Computed values

Compound & System & Theory & Remark & Phonon thermal conductivity at room temperature including only the defect's force-constant perturbation and not its mass [W/(m K)] \\
\hline
4H-SiC & Ti in an interstitial position, 4H polytype, charge state +2, spin S = 2/2, scattering by free carriers excluded, 1·10²⁰ defects per cm³, orientationally averaged & HSE06 (partly with r2SCAN force constants) + T-matrix and Boltzmann transport & the same calculation in r2SCAN missed its lab check on dopants that give free carriers; the defect's scattering is probably a little low; leaves out scattering by the defect's spin or reorientation; from a small supercell, whose images affect the defect strongly & 301 \\